| crystal | symmetry | case | theory | net spin magnetisation per cell [Bohr magnetons] | largest local magnetic moment (spin contribution) [Bohr magnetons] |
|---|---|---|---|---|---|
| barium zirconium oxide | I4/mcm | substitutional calcium on the zirconium site, 25% Ca doping | DFT (PBEsol) | 2 | 0.281 |
| Mg2Ni9V | P4/mmm | substitutional titanium on the vanadium site, on 1 of 4 sublattice sites | DFT (PBEsol) | 8.284 | 0.431 |